First-principles data

clean Si(001)-2×1 with rebonded SB steps, reaction H2O(g) → OH* + H* (dissociative adsorption) at the two atoms of the upper terrace's last dimer (bare Si and bare Si), 4.73 nm² cell
functional: rev-vdW-DF2//r2SCAN+rVV10
remark: r2SCAN+rVV10 missed its lab check on barriers; the steps were kept buckled, though a level form with spins is lower in some methods
activation barrier from the adsorbed state: 0.45 eV
TS energy vs. separated reactants: -0.36 eV
reverse activation barrier E_a(rev): 1.99 eV

wurtzite Al0.67Sc0.33N:Si with 6.25% cation-site substitution and 2.08% of cation sites vacant for charge compensation, zero pressure, one Al28Sc16Si3N48 SQS
functional: r2SCAN+rVV10
remark: not checked against measurements
a-axis length: 3.247 Å
c-axis lattice constant: 5.016 Å

B2 AgCd, DFT-r2SCAN optimised crystal structure
functional: LAK + Boltzmann transport with a constant relaxation time
remark: the same calculation in r2SCAN missed its lab check on Hall coefficients for a constant mean free path; the lattice has imaginary phonons at 295 K in one or more functionals; the mean Hall coefficient's sign depends on the scattering that is assumed
ordinary R_H (295 K, B → 0): -0.069 ×10⁻¹⁰ m³/C

Si0.5Ge0.5(100)-(2×1), one Cl per dimer atom, with 1.6 Cl per nm² then replaced by F, surface area of 1.23 nm² per cell
functional: RPBE//r2SCAN+rVV10
remark: one random arrangement of the alloy; r2SCAN+rVV10 missed its lab check on level shifts
ΔV_vac relative to the unmodified surface, referenced to the bulk-like potential in the slab interior: 0.14 eV

amorphous HfO2 with 6.7 OH per nm², reaction O-H* + HfCp(OMe)3 → O-Hf(OMe)3* + CpH (HfCp(OMe)3 = (cyclopentadienyl)trimethoxohafnium) at a full inhibitor layer of bis(dimethylamino)dimethylsilane (bound by SiMe2(NMe2)2 + H* → SiC4H12N* + C2H7N; 1.7 per nm²), less one molecule per cell,, 1.19 nm² cell, gas at 10 Pa
functional: transition-state theory on HSE06-D3(BJ)//r2SCAN+rVV10
remark: not checked against measurements; a higher saddle may lie on the way; one patch of a glass that a learned potential made; with estimated vibrations
log10(net TOF / s⁻¹) at 150 °C, without competing reactions: -2.2
log10(net TOF / s⁻¹) at 250 °C, without competing reactions: -0.4
log10(net TOF / s⁻¹) at 350 °C, without competing reactions: -1.5

AlH3Cl* + RuCl3* -> RuHCl3* + AlH2Cl* on Al-terminated RuAl (100)
functional: harmonic transition-state theory on optB88-vdW//rev-vdW-DF2
remark: the same calculation in rev-vdW-DF2 missed its lab check on barriers; a bond is so stretched that an adsorbate may be little more than its pieces; the barrier may be far too high, as the path may not begin at the reactant's lowest pose; no saddle was found on the path
log₁₀(k_1/s⁻¹), forward step, per site with θ = 1 for each adsorbed reactant, T = 200 °C: 5.7
log₁₀(k_1/s⁻¹), forward step, per site with θ = 1 for each adsorbed reactant, T = 300 °C: 7.3
log₁₀(k_1/s⁻¹), forward step, per site with θ = 1 for each adsorbed reactant, T = 400 °C: 8.4

conversion of surface-bound N(CH3)2 and HCOOH into surface-bound HN(CH3)2 and HCOO on W(110)
functional: rev-vdW-DF2
remark: this method missed its lab check
E_act vs. separately adsorbed reactants: 0.55 eV

4H-SiC (P63mc), interstitial Ti, net spin 2 μB at charge +2 and 3 μB at charge +1
functional: DD-r2SCAN
trap level E_t − E_v (2+/+): 2.04 eV
trap depth E_c − E_t (2+/+): 1.46 eV

α-Ta, substitutional Cd atom
functional: DFT-PBEsol
remark: this method missed its lab check
elastic dipole P, with P_ij = P δ_ij (positive for expansion of the host): 2.0 eV

amorphous InGaZnO4 bearing 6.9 OH groups per square nanometer, surface O atom (bonded to H and Ga, and to In of the adsorbate; 0.4 Å below the adsorbate-free surface's top heavy atom) beside intact adsorbed InCp, adsorbed at a surface density of 0.86 × 10¹⁴ per cm²
functional: r2SCAN+rVV10
remark: one small patch, and a learned potential made the glass; the surface is metastable, as it has a lower form; partly dissociated, with a bond stretched by over 18%
O–H bond length: 0.96 Å
O–Ga bond length: 1.86 Å
substrate–adsorbate bond distance d(O–In): 2.40 Å

wet-etch step in which aqueous HF2⁻ breaks the Si-O bond of the SiGe oxide model Si(OH)3-OGe(OH)3, associative pathway, 3 additional explicit waters, etchant concentration 1 mol/L
functional: ωB97M-V/SMD//B3LYP-D4
remark: this method missed its lab check; the change with temperature is unreliable
Gibbs free energy barrier at 80 °C (largest rise from the reactants or any preceding minimum): 56.1 kJ/mol
log₁₀(k_TST/s⁻¹) per bond (80 °C, [etchant] = 1 M): 4.6

dissociation of SiHOCH(CH2N(CH3)2)(CH3)* into dmap* and SiH* on the Si-terminated NiSi2(111) surface, dmap: 1-dimethylamino-2-propoxide
functional: harmonic transition-state theory on r2SCAN+rVV10//rev-vdW-DF2
remark: the same calculation in rev-vdW-DF2 missed its lab check on barriers
log10 k_fwd (s⁻¹) at 200 °C: 10.7
log10 k_fwd (s⁻¹) at 300 °C: 11.1
log10 k_fwd (s⁻¹) at 400 °C: 11.3
log10 k_b (s⁻¹ per site, unit coverages) at 300 °C: 6.9

Al at the Mo(001)/TiN(001) coincidence interface, solute occupying the most open Mo site, one per 0.79 nm², surface cells matched 8:9, rotated by 45°, TiN strained -0.7% and -0.7%
functional: DFT-r2SCAN
remark: not checked against measurements; an idealized interface, with no sites tried inside the TiN
E_seg vs. substitutional solute in bulk Mo (E_seg < 0: segregation favored): 0.66 eV

HfO2, tetragonal, S.G. P42/nmc, 6.25% of cation sites occupied by Si, epitaxial constraint: polar phase (001), biaxial strain -1%, orientation of lowest energy for this phase, 1 SQS, Hf30Si2O64
functional: DFT (LDA)
remark: the same calculation in r2SCAN+rVV10 missed its lab check; the tetragonal cell is distorted, and is tetragonal only on average
mean strain-clamped static permittivity, electronic plus ionic: 30.8
static relative permittivity perpendicular to the film plane, strain held fixed, 4-fold axis lying in the plane: 33.4
lowest principal low-frequency permittivity at constant strain, electronic plus ionic: 19.0
intermediate principal clamped static permittivity ε^S: 33.3
maximum principal value of the clamped static dielectric tensor (constant strain): 40.2

an isolated pair of neutral P and Se atoms, lowest electronic state found, relative to the separate atoms
functional: scalar-relativistic r2SCAN
remark: not checked against measurements
potential energy of interaction with the atoms 1.1 Å apart: 58.79 eV
potential energy of interaction with the atoms 1.2 Å apart: 37.35 eV
potential energy of interaction with the atoms 1.3 Å apart: 22.45 eV
potential energy of interaction with the atoms 1.4 Å apart: 12.32 eV
potential energy of interaction with the atoms 1.5 Å apart: 5.624 eV
potential energy of interaction with the atoms 1.6 Å apart: 1.329 eV

cyclo[C(CH2CH3)CH2CH2CH2CH]* → cyclo[C(CH2CH3)CH2CH2CHCH]* + H* on Ru(10-11)
functional: harmonic transition-state theory on r2SCAN+rVV10//rev-vdW-DF2
remark: the same calculation in rev-vdW-DF2 missed its lab check on barriers
log10 k_fwd (s⁻¹) at 200 °C: 11.9
log10 k_fwd (s⁻¹) at 300 °C: 12.1
log10 k_fwd (s⁻¹) at 400 °C: 12.3
log10 k_b (s⁻¹ per site, unit coverages) at 300 °C: 4.2
log10 of the reactive uptake coefficient per gas-surface collision at T = 300 °C: 0.0

one Cr atom on free-standing pristine monolayer 1H-MoS2
functional: HSE06+rVV10 on r2SCAN+rVV10 geometries
remark: the same calculation in r2SCAN+rVV10 missed its lab check
depth of the deepest binding site below the free-atom energy (positive if bound): 1.21 eV
penetration transition-state energy vs. free atom: 2.40 eV

wurtzite BeO, Hf-on-Be substitution, using elemental reference phases for the atomic chemical potentials
functional: DFT-HSE06
remark: a hybrid suits this metal reservoir poorly; not checked against measurements
formation energy for E_F in the middle of the band gap: 5.19 eV
ground-state defect charge for E_F − E_V = E_g/2: 2 e
formation energy at the VBM for charge state +2: -4.37 eV
formation energy at the VBM for charge state +1: 1.23 eV
formation energy at the VBM for charge state 0: 7.99 eV
formation energy at the VBM for charge state -1: 15.80 eV

amorphous indium gallium zinc oxide with an atomic ratio of In:Ga:Zn = 1:4:1, O atom (bonded to 1 In, 1 Ga and 1 Zn; 2.84 Å from the defect) at an O vacancy holding one H (charge +1; as H on metal; the missing O was bonded to 1 In and 2 Ga; nearest metals Zn at 2.0 Å, In at 2.3 Å, Ga at 2.7 Å, Ga at 3.1 Å and Ga at 3.4 Å)
functional: DFT-r2SCAN
remark: not checked against measurements; a learned potential made the glass; includes a lasting rearrangement of the glass; without the cell's charged background, about 0.2 eV higher per unit of positive charge; with the core hole its sign may differ
initial-state O 1s core-level binding energy shift relative to the O average in the defect-free film: 0.09 eV
O 1s BE shift (initial state only, same atom, defective minus pristine): 0.25 eV

gaseous AlH(SiMe3)⁻, anion of: hydrido(trimethylsilyl)aluminium
functional: ωB97M-V//ωB97X-D3(BJ)
spin multiplicity of the lowest electronic state: 1

an In vacancy with added H near the interface of amorphous HfO2 on amorphous In3GaZn2O8, 3.2 Å into the amorphous In3GaZn2O8 from interface 1
functional: DFT-HSE06
remark: one site in one model; this method missed its lab check
isotropic 17O hyperfine parameter at the most spin-polarized atom in charge state +1: -49.9 MHz

polar orthorhombic (Pca21) HfO2 with Ce on 6.25% of the cation sites, (111) film at +1% biaxial strain, one quasi-random Hf30Ce2O64 cell, lowest unconstrained path found for polarization reversal in 32 formula units
functional: DFT (LDA)
remark: not checked against measurements
ΔE_sw (switching barrier): 57.7 meV per formula unit

formation of [MoO2(C4H4O5)(H2O)2] and H2O from [MoO2(OH)2(H2O)] and C4H6O5 in aqueous solution, ligand, in any protonation state: L-malate
functional: r2SCAN-D4/SMD//B3LYP-D4 with 12 explicit outer waters
remark: not checked against measurements, and ωB97M-V/SMD's mean absolute error on binding constants is 1.8 log units
log_10 K (25 °C): 4.2

gas-phase dissociation SiH3(NMe2) → SiH2(NMe2) + H
functional: ωB97M-V//ωB97X-D3(BJ)
remark: not checked against measurements
bond dissociation energy D_0: 3.79 eV